r²SCAN with spin-orbit coupling predicts that MoMgN$_2$ (P6$_3$/mmc) (temperature: 300, doping: 20) has an electron m*$_{cond}$ at n = 10²⁰ cm⁻³ and 300 K of 0.65 m₀, a (S²σ)_max for electron doping (CRTA, τ = 10 fs, T = 300 K) of 21.6 μW/(cm K²), an n-type PF_max (best axis, 300 K, τ = 10 fs) of 32.5 μW/(cm K²), an inertial (conductivity) effective mass at 300 K with 10²⁰ holes/cm³ of 0.48 m₀, a p-type power factor maximised over carrier concentration at 300 K for a 10 fs scattering time of 3.2 μW/(cm K²) and a doping-optimized p-type power factor along the most favorable axis at 300 K for a 10 fs scattering time of 4.2 μW/(cm K²).
r²SCAN with spin-orbit coupling gives SnZrTe$_4$ (Cmc2$_1$) (temperature: 300, doping: 20) an electron m*$_{cond}$ at n = 10²⁰ cm⁻³ and 300 K of 0.58 m₀, a (S²σ)_max for electron doping (CRTA, τ = 10 fs, T = 300 K) of 7.7 μW/(cm K²), an n-type PF_max (best axis, 300 K, τ = 10 fs) of 13.9 μW/(cm K²), an inertial (conductivity) effective mass at 300 K with 10²⁰ holes/cm³ of 0.54 m₀, a p-type power factor maximised over carrier concentration at 300 K for a 10 fs scattering time of 2.7 μW/(cm K²) and a doping-optimized p-type power factor along the most favorable axis at 300 K for a 10 fs scattering time of 4.6 μW/(cm K²).
r²SCAN with spin-orbit coupling predicts that GaNi$_2$Zr$_2$Sb (I$\bar{4}$2d) (temperature: 300, doping: 20) has an electron m*$_{cond}$ at n = 10²⁰ cm⁻³ and 300 K of 0.71 m₀, a (S²σ)_max for electron doping (CRTA, τ = 10 fs, T = 300 K) of 15.6 μW/(cm K²), an n-type PF_max (best axis, 300 K, τ = 10 fs) of 16.7 μW/(cm K²), an inertial (conductivity) effective mass at 300 K with 10²⁰ holes/cm³ of 1.51 m₀, a p-type power factor maximised over carrier concentration at 300 K for a 10 fs scattering time of 25.9 μW/(cm K²) and a doping-optimized p-type power factor along the most favorable axis at 300 K for a 10 fs scattering time of 33.6 μW/(cm K²).